DFT results

bare MgO(100) surface, O atom (bonded to H and C, and to Mg of the surface; donating an H bond to O) of intact adsorbed EtOH, adsorbate coverage of 0.71 per nm² by PBEsol ΔSCF on r²SCAN+rVV10 geometries → O 1s XPS peak position on a binding-energy scale zeroed at the adsorbate-free surface's vacuum level and calibrated with one measured line 537.35 eV, O 1s CLS relative to the substrate component 3.31 eV
(001)Si/HfO2 structure, Hf atom (bonded to 5 O at 1.99 to 2.22 Å; 2.0 Å from the defect's centre; 2.6 Å into the amorphous HfO2 from the interface) at an O vacancy (charge +1; spin moment 1 μB; 0.9 Å into the amorphous HfO2 from the interface) in a stack by hybrid DFT (HSE06) (remark: one small model of the interface) → IAO-derived net atomic charge q(Hf) in the ground state 1.55 e
amorphous InGaZnO4, O atom (bonded to 2 Ga and 1 Zn; 3.16 Å from the defect) at interstitial H (charge -1; as a hydroxyl; nearest metals Zn at 2.4 Å, Zn at 2.6 Å, In at 2.8 Å, In at 2.8 Å and In at 2.9 Å) by DFT (r2SCAN) (remark: such values missed their lab check; a learned potential made the glass; it may ionize in a larger cell; metals trap two of the electrons, and in HSE06 such forms are almost never as stable as charge +1; the sign means little, as η is near 1) → ¹⁷O quadrupole coupling C_Q (eQV_zz/h) 5.32 MHz, EFG asymmetry parameter η 0.94
indium nitride, Ru_In defect by DFT (r2SCAN) (remark: the spin is unsure) → no. of unpaired electrons for defect charge +3 2, no. of unpaired electrons for defect charge +2 1, local magnetic moment on the Ru atom in charge state +3, within its PAW sphere 1.05 Bohr magnetons, local magnetic moment on the Ru atom in charge state +2, within its PAW sphere 0.59 Bohr magnetons
hydroxylated wurtzite ZnO(0001) (5.6 bridging OH/nm²), O atom (bonded to Mo) of intact adsorbed MoO2Cl2, adsorbate coverage of 0.92 per nm² by r²SCAN ΔSCF on r²SCAN+rVV10 geometries (remark: its lab check passed, but had no case like this; the slab has an unscreened polarization field; partly dissociated, with a bond stretched by over 18%; the slab's own field lowers the top's lines by roughly 0.2 eV against the substrate's; a bond of the surface opens) → O 1s CLS in the initial-state approximation, relative to the substrate peak 1.03 eV
gas-phase dissociative ionization e⁻ + InH2(SiMe3) → InH2 + SiMe3⁺ + 2 e⁻ by r²SCAN-D4//ωB97X-D3(BJ) (remark: not checked against measurements) → thermochemical reaction threshold ΔE(0 K) 8.74 eV
gas-phase dissociation GeMe3Et⁺ → GeMe3 + C2H5⁺ by ωB97M-V//ωB97X-D3(BJ) (remark: not checked against measurements) → D(0 K) 2.76 eV
gallium arsenide, C_As defect, net charge -1 per defect, number density 1 x 10^20/cm^3, scattering by free charge carriers excluded by r²SCAN + T-matrix and Boltzmann transport (remark: this method missed its lab check on dopants that give free carriers; the defect's scattering is probably a little low) → defect contribution to the mean phonon scattering rate at 0.5 THz 0.012 ns⁻¹, defect contribution to the mean phonon scattering rate at 1 THz 0.24 ns⁻¹, defect contribution to the mean phonon scattering rate at 1.5 THz 1.9 ns⁻¹, defect contribution to the mean phonon scattering rate at 2 THz 14 ns⁻¹, defect contribution to the mean phonon scattering rate at 3 THz 77 ns⁻¹, defect contribution to the mean phonon scattering rate at 4 THz 72 ns⁻¹
amorphous indium gallium zinc oxide with an atomic ratio of In:Ga:Zn = 5:1:6, O atom (bonded to 1 In and 3 Zn at 1.95 to 2.30 Å), quenched structure 4, no defects by r²SCAN with semicore states (remark: such values missed their lab check; a learned potential made the glass) → ¹⁷O quadrupole coupling C_Q (eQV_zz/h) -1.15 MHz
Cu2O(100) with 5.6 bridging OH per nm² (a model of copper's native oxide), reaction O-H* + HfCl4 → O-HfCl3* + HCl, 1.43 nm² cell, gas at 10 Pa by transition-state theory on HSE06-D3(BJ)//r²SCAN+rVV10 (remark: r2SCAN+rVV10 missed its lab check on sticking probabilities; with estimated vibrations) → Arrhenius activation energy at 250 °C, relative to the adsorbed state 0.93 eV, common logarithm of the forward reaction rate coefficient (per second, from the adsorbed state) at 250 °C 4.2, log10 of the rate constant of the reverse reaction in s⁻¹ at 250 °C 12.5, log10 of the probability of reaction per gas-surface collision at 250 °C 0.0
reaction ring-C6* → chain-C6* on Al/Rh-terminated RhAl(110), chain-C6: a chain of bare carbon atoms, ring-C6: a ring of bare carbon atoms by optB88-vdW//rev-vdW-DF2 (remark: the same calculation in rev-vdW-DF2 missed its lab check) → activation barrier relative to the adsorbed reactant 0.49 eV
clean (111) facet of Cu, tricarbonyl(2,3-dimethylbutadiene)ruthenium adsorbed on a full inhibitor layer of butylphosphonic acid (bound by BuPO3H2 → PC4H10O3* + ½ H2; 5.4 per nm²), less one molecule per cell,, 1.48 nm² surface unit cell by transition-state theory on optB88-vdW//r²SCAN+rVV10 (remark: not checked against measurements; the reference layer relaxed to a lower form; with estimated vibrations) → log10 of the rate coefficient for molecular desorption in s⁻¹ at 150 °C 12.2
reaction Rh(cod)(Cp)* → Rh(cyclo[CH2CH2CHCHCH2CHCHCH])(Cp)* + H* on Rh(111) precovered with 7.6 O per nm², 1.57 nm² cell, cod: 1,5-cyclooctadiene by RPBE//rev-vdW-DF2 (remark: the layer rearranges into a higher form than its reference, and a lower one may exist; the search may have missed a lower arrangement of the layer; the reactant is unbound in this method, so this means little) → activation barrier relative to the adsorbed reactant 0.67 eV
reaction AsO2Br⁺(g) → AsO2⁺(g) + Br(g) by ωB97M-V//ωB97X-D3(BJ) (remark: not checked against measurements) → D(0 K) 1.21 eV
the reaction Nb(CH3O)3* → Nb(CH3O)2* + CH3O* on Si-terminated NbSi2(10-12) by optB88-vdW//rev-vdW-DF2 (remark: the same calculation in rev-vdW-DF2 missed its lab check; the surface itself rearranges) → activation barrier relative to the adsorbed reactant 0.22 eV
AlN (wurtzite), Nd content 16.7% of cation sites, unstressed, one Al40Nd8N48 SQS, +P to −P along the lowest unconstrained path located, 48 f.u. switched by DFT (PBEsol) (remark: not checked against measurements; the saddle is unconfirmed) → switching barrier Eb 69.2 meV per formula unit
scission of HI* to H* + I* on MnP-structured RhSi(011) with Si termination (axes b < a < c) by RPBE//rev-vdW-DF2 (remark: not checked against measurements) → reaction energy at infinite separation of the adsorbed species -1.17 eV
Ce-doped monoclinic HfO2 (P21/c) with 12.5% of the cations substituted and the dopants clustered on neighboring sites, unstrained Hf28Ce4O64 supercell by r²SCAN+rVV10 → pseudocubic lattice parameter, shortest axis 5.151 angstrom, intermediate pseudocubic lattice constant 5.228 angstrom, longest pseudocubic lattice constant 5.309 angstrom
gas-phase dissociation Ni(CO)2(CNMe) → Ni(CO)2 + CNMe, CNMe: methyl isocyanide by ωB97M-V//ωB97X-D3(BJ) (remark: not checked against measurements) → BDE at 0 K 1.43 eV
pristine W(110) compared with an amorphous Si3N4 surface carrying 4.3 NH2 and 4.3 NH groups per nm², initial uptake of Mo(CO)6 after the inhibitor butanal (100 Pa; a full layer wherever it stays), under 10 Pa of precursor by transition-state theory on r²SCAN+rVV10 (no better than guessing on published processes) (remark: this method missed its lab check on sticking probabilities; first steps on ideal surfaces, not a film's selectivity; one patch of a glass that a learned potential made; the limits are for a further step that takes 1 s or no time; the slab has a lower form; this approach missed its lab check on selectivity; uptake on W(110) is rough) → lower bound on the orders of magnitude by which uptake is faster on W(110) than on Si3N4 at 350 °C -4.4, upper limit of log10(R_W(110)/R_Si3N4) for uptake at 350 °C -2.9
amorphous Al2O3 with 7.2 OH per nm², reaction [C2H5S2]* + MoO2Cl2 → Cl* + [C2H5S2]MoO2Cl at a full inhibitor layer of 1,2-ethanedithiol (bound by ethanedithiol + OH* → C2H5S2* + H2O; 2.7 per nm²), 1.11 nm² cell by ωB97M-V//r²SCAN+rVV10 (remark: not checked against measurements; in the adsorbed product the ligand only bridges to the surface; one patch of a glass that a learned potential made; the slab has a lower form) → E(adsorbed products) − E(separated reactants) -1.38 eV
α-cristobalite SiO2(101) with 4.9 single silanols per nm², band of the Mo-C stretch of C bonded to Mo and O (mixed with the skeletal bend at C bonded to Mo and O; the higher in wavenumber of 2 such; one mode per cell) at the reacting site after the step Mo(CO)6 → Mo(CO)5* + CO, 1.6 nm² cell by r²SCAN+rVV10 (remark: not checked against measurements; the product may have lower forms) → IR band intensity per simulation cell (electric field along the surface normal) 0.2 km/mol
Si2H6(ads) → 2 SiH3(ads) on Ir(111) with 7.8 preadsorbed Si atoms per nm², 1.03 nm² surface supercell by harmonic transition-state theory on rev-vdW-DF2 (remark: this method missed its lab check on clean surfaces' barriers) → log10 kf(200 °C) in s⁻¹ 3.5, log10 kf(300 °C) in s⁻¹ 4.8, log10 kf(400 °C) in s⁻¹ 5.7, 300 °C reverse rate constant per site at unit coverages, log10(k/s⁻¹) -5.8, common logarithm of the reaction probability per molecule striking the surface from the gas at 300 °C -7.2
silicon, Cl_i–S_Si, N↑ − N↓ equivalent to 0 μB at q = +1 and 1 μB at q = 0 by DD-r²SCAN (remark: it has rearranged away from the named sites; one vibration describes it poorly; such values missed their lab check) → Huang–Rhys factor on the q = +1 potential energy surface, starting from the q = 0 structure 20, effective harmonic phonon energy of the q = +1 potential energy curve in the +1/0 configuration coordinate diagram 22 meV, effective harmonic phonon energy of the q = 0 potential energy curve in the +1/0 configuration coordinate diagram 12 meV, luminescence band width at 0 K for capture of a hole by the defect with charge 0 0.04 eV
Pmn21-HfO2 (polar orthorhombic) as a freestanding (110) slab 5 cation layers thick, indexed with a = 3.4 Å, b = 5.1 Å, c = 3.8 Å, no adsorbates by one-shot HSE06 on r²SCAN+rVV10 orbitals and geometries (remark: not checked against measurements) → surface formation energy (mean of both faces) 1.29 J m-2, excess energy over the monoclinic bulk crystal (space group P21/c) 512.1 meV per cation, energy of the parent bulk crystal relative to the bulk monoclinic (P21/c) phase 136.2 meV per cation
saddle point for the gas-phase In(CH3)3 + SiH2I2 → In(CH3)2I + SiH2ICH3 ligand-exchange reaction, singlet pathway by ωB97X-D3(BJ) → breaking In–C bond length 2.40 angstrom, Mayer bond order of the scissile indium–carbon bond 0.42, breaking Si–I bond length 2.52 angstrom, Mayer bond order of the scissile silicon–iodine bond 0.89, d(In–I) of the forming bond 2.83 angstrom, Mayer's bond order for the nascent indium-iodine bond 0.46
gaseous NbF4(NCO) by PBE0-D3(BJ) → permanent dipole moment 0.97 D, energy of the highest occupied molecular orbital -10.09 eV, calculated ε_LUMO − ε_HOMO 6.54 eV, zero-point vibrational energy (ZPVE) 59.2 kJ/mol, S°_298 401 J/(mol K), strongest IR band position (harmonic) 2374 cm^-1
OH- and NH-terminated β-Si3N4(0001) (6.0 OH/nm², 6.0 NH/nm²), reaction O-[C4H12NSi]* + HfCl4 → O-HfCl3* + [C4H12NSi]Cl at a full inhibitor layer of bis(dimethylamino)dimethylsilane (bound by SiMe2(NMe2)2 + H* → SiC4H12N* + C2H7N; 2.0 per nm²), less one molecule per cell,, 1.50 nm² periodic slab, gas held at 10 Pa by transition-state theory on ωB97M-V//r²SCAN+rVV10 (remark: not checked against measurements; the slab has a lower form; with estimated vibrations) → common logarithm of the forward reaction rate coefficient (per second, from the adsorbed state) at 250 °C -20.8
boron carbide (space group Cm), Zn_i defect by DD-RSH-CAM (remark: a lower state may be missing; this method missed its lab check) → (2+/0) charge transition level above the VBM 2.34 eV, (2+/0) charge transition level below the CBM 1.67 eV, (0/2−) charge transition level above the VBM 3.23 eV, (0/2−) charge transition level below the CBM 0.78 eV
an isolated pair of neutral Xe and Cs atoms, lowest electronic state found, head-on collision, by centre-of-mass energy by scalar-relativistic r²SCAN (remark: not checked against measurements) → distance of closest approach r0 at E = 1 eV 2.958 angstrom, distance of closest approach r0 at E = 3 eV 2.596 angstrom, distance of closest approach r0 at E = 10 eV 2.184 angstrom, distance of closest approach r0 at E = 30 eV 1.803 angstrom, distance of closest approach r0 at E = 100 eV 1.384 angstrom, distance of closest approach r0 at E = 300 eV 1.049 angstrom
TaN (space group P-6m2), WC-type structure, in shear on (11-22) along [-1-123], other stresses relaxed by DFT (PBEsol) (remark: not checked against measurements) → critical engineering shear strain at the stress peak 28 %
ruthenium (space group P63/mmc), In_Ru at an edge ⟨a⟩ dislocation with a prismatic glide plane, slip vector 1/3⟨11-20⟩, slip plane (1-100), dislocation line parallel to [0001], linear defect density 1 per 8.5 Å by DFT (PBEsol) → distance between In and its closest neighboring atom in the bulk 2.7 angstrom, Lowdin charge of In, bulk -0.68 e